First-principles data

With DFT (r2SCAN), we obtain for rhombohedral Cu<sub>9</sub>Sb<sub>3</sub>BTe<sub>12</sub> (R3, rhombohedral) a calculated electronic band gap of 0.00 eV.

With hybrid DFT (HSE06), we obtain for orthorhombic SrAgAsO<sub>4</sub> (Cmcm, orthorhombic) a calculated electronic band gap of 3.12 eV.

Calculations on tetragonal CsLaOs<sub>4</sub>Si<sub>4</sub> (P4/mmm, tetragonal) with DFT-PBEsol yield a calculated electronic band gap of 0.00 eV.

With DFT (r2SCAN), we obtain for cubic Sc<sub>4</sub>Pd<sub>3</sub>Sn (Im-3m, cubic) a calculated electronic band gap of 0.00 eV.

With hybrid DFT (HSE06), we obtain for monoclinic Y<sub>2</sub>GaIrW<sub>2</sub>O<sub>12</sub> (Pc, monoclinic) a calculated electronic band gap of 2.41 eV.

Calculations on orthorhombic In<sub>2</sub>SiSe<sub>4</sub> (I222, orthorhombic) with DD-r2SCANH with spin-orbit coupling yield a calculated electronic band gap of 2.25 eV.

With DFT (r2SCAN), we obtain for Mo3Zn2N (P4132) a calculated electronic band gap of 0.00 eV.

With hybrid DFT (HSE06), we obtain for triclinic Li<sub>11</sub>CuMo<sub>6</sub>O<sub>24</sub> (P1, triclinic) a calculated electronic band gap of 3.60 eV.

With hybrid DFT (HSE06), we obtain for rhombohedral Ge<sub>8</sub>Te<sub>7</sub>Se (R3m, rhombohedral) a calculated electronic band gap of 0.62 eV.

With hybrid DFT (HSE06), we obtain for monoclinic zinc arsenate (P2<sub>1</sub>/c, monoclinic) a calculated electronic band gap of 4.38 eV.

With hybrid DFT (HSE06), we obtain for rhombohedral LiSbS<sub>2</sub> (R-3, rhombohedral) a calculated electronic band gap of 1.84 eV.

Calculations on Ta3Be2Si (Fddd) with DFT (r2SCAN) yield a calculated electronic band gap of 0.00 eV.

With hybrid DFT (HSE06), we obtain for orthorhombic Na<sub>2</sub>TcN (Immm, orthorhombic) a calculated electronic band gap of 0.00 eV.

Calculations on Pm32PN31 (Cm) with hybrid DFT (HSE06) (remark: 4f levels left out) yield a calculated electronic band gap of 0.74 eV.

With DFT-PBEsol, we obtain for tetragonal Pd<sub>5</sub>Be<sub>4</sub>P (P4/mmm, tetragonal) a calculated electronic band gap of 0.00 eV.

Calculations on monoclinic Sc<sub>2</sub>Th<sub>3</sub>N<sub>6</sub> (C2/m, monoclinic) with hybrid DFT (HSE06) yield a calculated electronic band gap of 2.04 eV.

Measurements on SiO2 (phase not stated) find a band gap of 9.0 eV (300 K). Calculations on SiO2 (P2/m) with r2SCAN+rVV10 yield a calculated electronic band gap of 5.97 eV.

With r2SCAN+rVV10, we obtain for orthorhombic Rb<sub>2</sub>CoSe<sub>2</sub> (Ibam, orthorhombic) a calculated electronic band gap of 1.59 eV.

Calculations on orthorhombic phosphorus oxynitride (I2<sub>1</sub>2<sub>1</sub>2<sub>1</sub>, orthorhombic) with DD-RSH-CAM yield a calculated electronic band gap of 8.57 eV.

With hybrid DFT (HSE06), we obtain for K2SeO3 (P-3m1) a calculated electronic band gap of 5.73 eV.

With hybrid DFT (HSE06), we obtain for monoclinic Mg<sub>9</sub>V<sub>2</sub>O<sub>12</sub> (C2/m, monoclinic) a calculated electronic band gap of 2.94 eV.

With DD-r2SCANH with spin-orbit coupling, we obtain for Sr3Ge2Sb4 (P21/c) a calculated electronic band gap of 1.00 eV.

Calculations on monoclinic Au<sub>2</sub>Ti<sub>5</sub>Sn<sub>17</sub>O<sub>48</sub> (C2, monoclinic) with r2SCANh yield a calculated electronic band gap of 1.32 eV.

With DFT (r2SCAN), we obtain for trigonal calcium orthotellurate (P-31c, trigonal) a calculated electronic band gap of 3.91 eV.

Calculations on orthorhombic NaAgAl<sub>2</sub>F<sub>8</sub> (Amm2, orthorhombic) with hybrid DFT (HSE06) yield a calculated electronic band gap of 4.90 eV.

Calculations on Ca13Cd4O17 (P4/mmm) with hybrid DFT (HSE06) yield a calculated electronic band gap of 2.66 eV.

With hybrid DFT (HSE06), we obtain for orthorhombic Mg<sub>2</sub>ThTe<sub>4</sub> (Pnma, orthorhombic) a calculated electronic band gap of 0.74 eV.

Calculations on 1:2 ordered perovskite barium zinc tantalate with hybrid DFT (HSE06) yield a calculated electronic band gap of 5.03 eV.

Calculations on orthorhombic Mg<sub>3</sub>MnCo<sub>4</sub>Ni (Imma, orthorhombic) with DFT (r2SCAN) yield a calculated electronic band gap of 0.00 eV.

Calculations on tetragonal Sr<sub>2</sub>InO<sub>3</sub>Cl (P-42<sub>1</sub>m, tetragonal) with hybrid DFT (HSE06) yield a calculated electronic band gap of 3.66 eV.

As measured, MgTe (phase not stated) has a band gap of 3.49 eV. Calculations on MgTe (P42/mnm) with hybrid DFT (HSE06) yield a calculated electronic band gap of 3.29 eV.

With hybrid DFT (HSE06), we obtain for monoclinic PmSmMgSiO<sub>6</sub> (P2<sub>1</sub>, monoclinic) (remark: 4f levels left out) a calculated electronic band gap of 6.15 eV.